Computed values

Compound; Space group; System; Theory; Remark; Dissolution energy of Re with elemental bulk Re and Ti as reference states [eV]
TiAlN2; I41/amd; Re on Ti's site, an ordered alloy; PBEsol on r²SCAN geometries; not checked against measurements; 3.98